Computed values

## trigonal MgCd₃Te₄ in P3m1, no. 156
r2SCAN meta-GGA results
remark: without LO-TO splitting
highest Γ-point phonon frequency: 258 cm⁻¹

## MgHgZnCdTe4 in Cm, -3% biaxial strain in the (010) plane
SevenNet-l3i5 (machine-learned potential) results
remark: without LO-TO splitting
highest Γ-point phonon frequency: 238 cm⁻¹

## orthorhombic NbTiMo₄ in Cmmm, no. 65
GGA-PBEsol results
remark: without LO-TO splitting
highest Γ-point phonon frequency: 270 cm⁻¹

## tetragonal SrCuGa in P4/nmm, no. 129
GGA-PBEsol results
remark: without LO-TO splitting
highest Γ-point phonon frequency: 190 cm⁻¹